## lanthanum platinum phosphide (La2Pt4P3) [I-4m2]
r²SCAN results
ρλ along the worst axis: 98.9 ×10⁻¹⁶ Ω m²

## lanthanum palladium gold arsenide (La2Pd4AuAs3) [P-4m2]
r²SCAN results
ρλ along the worst axis: 42.1 ×10⁻¹⁶ Ω m²

## B5Fe12Si [Immm]
r²SCAN results
ρλ along the worst axis: 17.6 ×10⁻¹⁶ Ω m²
current spin polarization: 51 %

## rubidium silver palladium chloride (Rb3Ag2PdCl9) [P-3m1]
r²SCAN+rVV10 results
ρλ along the worst axis: 84.9 ×10⁻¹⁶ Ω m²

## scandium hafnium zirconium oxide (ScHfZr2O) [P4/mmm]
r²SCAN results
ρλ along the worst axis: 12.2 ×10⁻¹⁶ Ω m²

## Mg-Zn-Ga compound MgZn10Ga2 [Fmmm]
r²SCAN results
ρλ along the worst axis: 14.1 ×10⁻¹⁶ Ω m²

## HfAu6Al [C2/m]
r²SCAN results
ρλ along the worst axis: 35.6 ×10⁻¹⁶ Ω m²

## ZrTi5C3 [C2/m]
r²SCAN results
ρλ along the worst axis: 20.3 ×10⁻¹⁶ Ω m²